First-principles data

Q: What does optB88-vdW//rev-vdW-DF2 give for cyclo[CH2CH2CH2CH2CH2]* → cyclo[CH2CH2CH2CH2CH]* + H* on Ru(10-15) (remark: not checked against measurements)?
A: The Δ_rE for separately adsorbed species is -0.49 eV.

Q: What does r2SCAN+rVV10//rev-vdW-DF2 give for the reaction C2H4* → CH2CH* + H* on Mo(321) (remark: not checked against measurements)?
A: The Δ_rE for separately adsorbed species is -0.56 eV.